amorphous InGaZnO4 with a low mass density of 5.24 g cm⁻³, metal atom (of those within 4 Å) whose 1s level changes most at an O vacancy (charge +2) / LAK on r2SCAN geometries (remark: such values missed their lab check; a learned potential made the glass; some sites aren't minima in HSE06; most sites include a lasting rearrangement of the glass) / ⁶⁷Zn QCC magnitude (C_Q), avg. of 20 sites where the metal is Zn: 40.8 MHz / lower end of the range of ⁶⁷Zn C_Q magnitudes across 20 sites occupied by zinc: 13.6 MHz / greatest magnitude of C_Q = e²qQ/h for ⁶⁷Zn among 20 sites where the species is Zn: 58.5 MHz / 1σ scatter of absolute ⁶⁷Zn C_Q values over 20 sites occupied by Zn: 14.3 MHz / size of the quadrupole coupling C_Q of ⁶⁷Zn (mean over the 11 sites where it's bonded to 3 O): 51.4 MHz / size of the quadrupole coupling C_Q of ⁶⁷Zn (mean over the 9 sites where it's bonded to 4 O): 27.8 MHz